DFT results

Formula & Symmetry & System & Theory & Result \\
\hline
BaAlGeF & P4/nmm & F 1s XPS peak & hybrid DFT (HSE06) & core-electron binding energy (CEBE) measured from the Fermi level 683.73 eV \\
diholmium triselenide & Fddd & at 600 K & r2SCAN+rVV10 & cubic force at classical thermal amplitudes (% of harmonic) 25; four-phonon percentage of the total scattering rate of heat-carrying phonons 8; 100 × κ$_{C}$/(κ$_{P}$ + κ$_{C}$) 13 \\